Calculated properties

TASK predicts that an O vacancy near the HfO2/Ga-terminated GaAs(001) interface (4.4 Å into the amorphous HfO2 from interface 2, the lower cation-terminated (001) face of GaAs against HfO2, at a site bonded to 3 Hf) (remark: one site in one model; one charge is only metastable; the same calculation in HSE06 missed its lab check) has a +1/0 trap level above the GaAs valence band edge of 1.87 eV. HSE06 predicts that an As vacancy close to the interface between Al2O3 and the As-terminated GaAs(001) surface (6.5 Å into the GaAs from interface 1, the upper As-terminated (001) face of GaAs against Al2O3, at a site bonded to 4 Ga) (remark: one site in one model; a metastable level; this method missed its lab check) has a +3/+2 trap level above the GaAs valence band edge of 0.09 eV, a CTL (+3/+2) depth below the GaAs CBM of 1.16 eV, a +3/+2 trap level above the valence band edge of amorphous Al2O3 of 4.02 eV, a (+3/+2) charge transition level below the CBM of amorphous Al2O3 of 1.41 eV, a +1/0 trap level above the GaAs valence band edge of 0.75 eV and a CTL (+1/0) depth below the GaAs CBM of 0.49 eV.